WMoIrRh (Pmmm, No. 47)
functional: HSE06
density of states within about 0.2 eV of the Fermi level: 0.334 states/eV per atom
mean Fermi velocity: 9.080 10⁵ m/s

Zr3Ru2Cu (Cmmm, No. 65)
functional: r2SCAN
density of states within about 0.2 eV of the Fermi level: 0.596 states/eV per atom

Au2SnSb (P4/mmm, No. 123), uniaxial strain ∥ [110]: +1.6%
functional: PBEsol+D3
density of states within about 0.2 eV of the Fermi level: 0.456 states/eV per atom
mean Fermi velocity: 11.12 10⁵ m/s

Au4AgCuAl2 (R-3m, No. 166)
functional: PBEsol
density of states within about 0.2 eV of the Fermi level: 0.258 states/eV per atom

In2PbC (P63/mmc)
functional: BEEF-vdW
density of states within about 0.2 eV of the Fermi level: 0.351 states/eV per atom

Hf4Si2CP (P-3m1)
functional: HSE06
density of states within about 0.2 eV of the Fermi level: 0.388 states/eV per atom
shear modulus (Hill average): 69.10 GPa
Young's modulus (Hill average): 180.7 GPa
elastic constant C11: 202.7 GPa
elastic constant C12: 113.1 GPa
elastic constant C13: 135.6 GPa

Ti5Te4 (I4/m, No. 87), under biaxial strain of +1.6% in the (100) plane
functional: r²SCAN-L
density of states within about 0.2 eV of the Fermi level: 0.828 states/eV per atom

indium(III) arsenide (P63/mmc, No. 194)
functional: AM05
density of states within about 0.2 eV of the Fermi level: 0.395 states/eV per atom
mean Fermi velocity: 7.340 10⁵ m/s

CaYAu2Sn2 (P-3m1, No. 164), at the lattice parameters of CaYCu2Sn2
functional: rev-vdW-DF2
density of states within about 0.2 eV of the Fermi level: 0.484 states/eV per atom

Ni5CuGa4 (P4/mmm, No. 123), under biaxial strain of -1.6% in the (001) plane
functional: PBEsol
density of states within about 0.2 eV of the Fermi level: 0.474 states/eV per atom
mean in-plane stress, positive in tension: -1.273 GPa

TaCo2Ni (I-4m2)
functional: SOGGA
density of states within about 0.2 eV of the Fermi level: 0.854 states/eV per atom
mean Fermi velocity: 2.274 10⁵ m/s
spin polarisation near the Fermi level: -49.97 %
largest spin moment on one atom: 0.961 μB

Ta3NbW2Ag2 (Pmm2, No. 25), pressure: 12 GPa
functional: AM05
density of states within about 0.2 eV of the Fermi level: 0.799 states/eV per atom

Y2IrPd3 (R-3m, No. 166), pressure: 4 GPa
functional: r2SCAN
density of states within about 0.2 eV of the Fermi level: 0.711 states/eV per atom

Ti3V3C4 (P3m1)
functional: PBEsol
density of states within about 0.2 eV of the Fermi level: 0.498 states/eV per atom
spin polarisation near the Fermi level: 0.27 %
largest spin moment on one atom: 0.458 μB

HfTaS2Se2, 2D sheet, +2.4% equibiaxial in-plane strain
functional: r2SCAN
density of states within about 0.2 eV of the Fermi level: 0.402 states/eV per atom
energy relative to the unstrained cell: 12.89 meV/atom
mean in-plane stress, positive in tension: 2.295 N/m

TiWMn (I4mm, No. 107), biaxially strained by +2% in the (110) plane, cell otherwise fixed
functional: LDA
density of states within about 0.2 eV of the Fermi level: 0.464 states/eV per atom
mean Fermi velocity: 4.907 10⁵ m/s

Cd5Sn3 (P4/mmm, No. 123)
functional: r2SCAN
density of states within about 0.2 eV of the Fermi level: 0.378 states/eV per atom

MgLaAgPb2 (I-4m2, No. 119)
functional: r²SCAN-L
density of states within about 0.2 eV of the Fermi level: 0.618 states/eV per atom

L21 TiPd2Al
functional: PBEsol
density of states within about 0.2 eV of the Fermi level: 0.840 states/eV per atom
mean Fermi velocity: 3.030 10⁵ m/s

HfAuCu4 (F-43m, No. 216)
functional: PBEsol
density of states within about 0.2 eV of the Fermi level: 0.527 states/eV per atom

indium monobismuthide (P-6m2, No. 187), ε = +2% along [0001], all other strain components zero
functional: PBEsol
remark: doubtful: the k-mesh, or the interpolation on it, may be too coarse
density of states within about 0.2 eV of the Fermi level: 0.534 states/eV per atom

NiCo6Ge (P-6m2, No. 187), under biaxial strain of +0.75% in the (0001) plane
functional: r2SCAN
density of states within about 0.2 eV of the Fermi level: 0.783 states/eV per atom
spin polarisation near the Fermi level: -60.26 %
largest spin moment on one atom: 1.829 μB
energy relative to the unstrained cell: 1.517 meV/atom
mean in-plane stress, positive in tension: 3.070 GPa

W2Ta3Ni (P4/mmm), +6.75% shear strain between [001] and [100]
functional: LDA
density of states within about 0.2 eV of the Fermi level: 0.922 states/eV per atom
energy relative to the unstrained cell: 17.53 meV/atom
shear stress: 5.438 GPa

Mn4NiC2As (P-6m2, No. 187), under biaxial strain of +0.8% in the (11-20) plane
functional: mBEEF
density of states within about 0.2 eV of the Fermi level: 0.554 states/eV per atom
spin polarisation near the Fermi level: -44.79 %
largest spin moment on one atom: 2.687 μB

MoCu5 (P-62m, No. 189)
functional: r2SCAN
density of states within about 0.2 eV of the Fermi level: 0.500 states/eV per atom
shear modulus (Hill average): 59.59 GPa
Young's modulus (Hill average): 161.1 GPa
elastic constant C11: 276.7 GPa
elastic constant C12: 169.3 GPa
elastic constant C13: 108.3 GPa

CeNi (Cmcm, No. 63), uniaxial strain ∥ [010]: +0.5%
functional: HSE06
density of states within about 0.2 eV of the Fermi level: 0.733 states/eV per atom
mean Fermi velocity: 2.917 10⁵ m/s

Ti4C3O (Cmmm, No. 65)
functional: PBEsol+U
density of states within about 0.2 eV of the Fermi level: 0.308 states/eV per atom

TaS2 (Fmm2)
functional: MS1
density of states within about 0.2 eV of the Fermi level: 0.748 states/eV per atom
mean Fermi velocity: 2.701 10⁵ m/s

CaZn (Pm-3m, No. 221)
functional: LAK
density of states within about 0.2 eV of the Fermi level: 0.619 states/eV per atom
mean Fermi velocity: 7.197 10⁵ m/s

MoCo (R-3m, No. 166)
functional: LDA
remark: not the ground state
density of states within about 0.2 eV of the Fermi level: 1.170 states/eV per atom
mean Fermi velocity: 4.420 10⁵ m/s
largest spin moment on one atom: 0.000 μB

CoRh2Al2 (I4/mmm, No. 139)
functional: PBEsol
density of states within about 0.2 eV of the Fermi level: 1.017 states/eV per atom
spin polarisation near the Fermi level: -61.43 %
largest spin moment on one atom: 1.918 μB

Zr4N3 (R3m, No. 160), under biaxial strain of +0.8% in the (0001) plane
functional: r2SCAN
remark: doubtful: the average over energy may be far from the value at the Fermi level itself, and can even change the other way
density of states within about 0.2 eV of the Fermi level: 0.661 states/eV per atom